Mg5S2Se3 (Imm2) by DFT-PBEsol => hole mass (harmonic mean over directions) 0.898 m_e, shear modulus (Hill average) 16.18 GPa, Young's modulus (Hill average) 43.94 GPa, Poisson's ratio (Hill average) 0.357, longitudinal speed of sound in a polycrystal 5.061 km/s